DFT results

the gas-phase ligand exchange Ru(CH3)Cp(CO)2 + Si2H6 → RuHCp(CO)2 + CH3SiH2SiH3 was studied in ωB97X-D3(BJ), where its reacting Ru-C bond length in reactant 1 equals 2.12 Å, its first-reactant Mayer bond order for the Ru–C bond that undergoes reaction equals 0.94, its Hirshfeld atomic charge on ruthenium in reactant 1 equals 0.33 e, its reacting Si-H bond distance in reactant 2 equals 1.49 Å, its Mayer bond order of the second reactant's reacting silicon–hydrogen bond equals 0.95 and its net atomic charge of the reacting Si in reactant 2 by Hirshfeld partitioning equals 0.2 e. Within ωB97X-D3(BJ), gaseous RuMe2⁻ (quartet, anion of: dimethylruthenium) (remark: a ground state's spin is unsure) is found to have a centre-to-ligand Ru–C distance of 2.176 Å and a C–Ru–C angle of 170 deg. the transition state of the gas-phase protolysis Ru(C2H5)Cp(CO)2 + N2H4 → Ru(NH2NH)(C2H5)(CO)2 + CpH (singlet PES) was studied in ωB97X-D3(BJ), where its length of the Ru-C bond being cleaved equals 2.58 Å, its Mayer bond order for the Ru-C bond being cleaved equals 0.54, its length of the H-N bond being cleaved equals 1.36 Å, its Mayer bond order for the H-N bond being cleaved equals 0.32, its r_Ru–N (forming bond) equals 2.06 Å and its Mayer bond order between the bond-forming Ru and N atoms equals 0.92. Within ωB97X-D3(BJ), an intermediate of the gas-phase ligand exchange Ru(CH3)Cp(CO)2 + AlH3 → RuH(CH3)(CO)2 + AlH2Cp (spin singlet, original and newly formed bonds coexisting) is found to have a r(Ru–C) of the scissile bond of 2.55 Å, a Mayer bond order of the Ru–C bond broken in the reaction of 0.51, a r(Al–H) of the scissile bond of 1.78 Å, a Mayer bond order of the Al–H bond broken in the reaction of 0.48, a Ru–H distance (bond formed in the reaction) of 1.74 Å and a Mayer bond order of the new Ru–H bond made by the reaction of 0.44. the transition state of the gas-phase protolysis Ru(EtCp)2 + CH3OH → Ru(CH3O)(EtCp) + EtCpH (singlet path; EtCpH: 1-ethylcyclopentadiene) was studied in ωB97X-D3(BJ), where its length of the Ru-C bond being cleaved equals 2.30 Å, its Mayer bond order for the Ru-C bond being cleaved equals 1.18, its length of the H-O bond being cleaved equals 1.33 Å, its Mayer bond order for the H-O bond being cleaved equals 0.30, its r_Ru–O (forming bond) equals 2.10 Å and its Mayer bond order between the bond-forming Ru and O atoms equals 0.42. Within ωB97X-D3(BJ), gaseous Ru(CO)2(PMe3)⁻ (doublet, anion of: dicarbonyl(trimethylphosphine)ruthenium) is found to have a centre-to-ligand Ru–C distance of 1.854 Å, a Ru–P distance of 2.201 Å, a C–Ru–C angle of 125 deg and a C–Ru–P valence angle of 91 deg. Within ωB97X-D3(BJ), the gas-phase protolysis Ru(CH3)Cp(CO)2 + HI → RuCpI(CO)2 + CH4 is found to have a reacting Ru-C bond length in reactant 1 of 2.12 Å, a first-reactant Mayer bond order for the Ru–C bond that undergoes reaction of 0.94, a Hirshfeld atomic charge on ruthenium in reactant 1 of 0.33 e, a reacting H-I bond distance in reactant 2 of 1.61 Å and a Mayer bond order of the second reactant's reacting hydrogen–iodine bond of 0.99. gaseous Ru(CO)⁺ (quartet, cation of: carbonylruthenium) was studied in ωB97X-D3(BJ), where its Ru–C distance equals 1.948 Å.